We ran LDA on trigonal copper zirconium phosphide Cu2ZrP2 [P-3m1] and found that its density of states within about 0.2 eV of the Fermi level is 0.140 states/eV per atom.
We ran PBE on W3MoO12 [P4mm] and found that its formation energy is -2.13 eV/atom.
When tetragonal NiRu intermetallic [P4/mmm] (on the lattice of NiFe) is calculated with PBEsol, the mean distance to the nearest neighbour is 2.474 Å and the mean distance from the Ru site to its 12 nearest neighbours is 2.480 Å.
We ran MS2 on trigonal AgCuAl intermetallic [P3m1] (+6.75% shear strain between [1-100] and [11-20]) (remark: doubtful: the k-mesh, or the interpolation on it, may be too coarse) and found that its density of states within about 0.2 eV of the Fermi level is 0.288 states/eV per atom.